formula  symmetry  case  functional  remark  result
Ta₆Al₇  R3̄m  (101̄1) surface, 4.4 Å film  HSE  doubtful: it includes the strain energy of another functional's geometry  surface energy 2.22 J/m2
LiLa₂FeO₆  R3̄  Cd substituting for Fe (Cd_{Fe}), 1 in 4  r²SCAN  not the ground state  net spin moment of the cell 10 μB; largest spin moment on one atom 2.463 μB
CrIr₂Rh  I4̄m2  -  MACE-MPA-0 (machine-learned potential)  -  shear modulus (Hill average) 187.3 GPa; Young's modulus (Hill average) 466.4 GPa; elastic constant C11 498.2 GPa; elastic constant C12 224.9 GPa; elastic constant C13 194.9 GPa; elastic constant C33 513.4 GPa
LaScNiP₂  P6₃mc  -  MACE-MPA-0 (machine-learned potential)  -  bulk modulus 106 GPa
Ba₂AgIn₂  C2/m  (010) surface, 7.8 Å film  HISS  doubtful: it includes the strain energy of another functional's geometry  surface energy 0.55 J/m2
Pd₅CuAs  P4/mmm  neutral Cu-on-Pd antisite defect (Cu_{Pd}) (12-fold site), 28-atom cell, from the pure elements  HSE  doubtful: it includes the strain energy of another functional's geometry  formation energy 0.04 eV
SrIn2P2  R-3m  (11-20) surface, 6.1 Å film  WC  doubtful: it includes the strain energy of another functional's geometry  surface energy 0.88 J/m2
wolframite-type GaTaO₄  P2/c  (001) surface, 12.4 Å film  GGA-PBEsol  -  surface energy 1.49 J/m2
Sn₈GeSi₇  P4̄  -  r²SCAN  -  lattice constant a 6.010 Å; lattice constant c 12.01 Å
LaRhPdIn₂  P4/nmm  (100) surface, 4.5 Å film  r²SCAN  -  density of states within about 0.2 eV of the Fermi level 0.547 states/eV per atom
Sc3Te4  Cmmm  Zr substituting for Sc (site 1 of 2), 1 in 12  r²SCAN  -  lattice constant a 8.358 Å; lattice constant b 11.56 Å; lattice constant c 4.127 Å; mean distance from the doped site to its 6 nearest neighbours 2.967 Å; change in volume per atom -0.262 %
PdAgF4  C2/c  S substituting for F (2-fold site), 1 in 16  LDA  -  density of states within about 0.4 eV of the Fermi level 0.416 states/eV per atom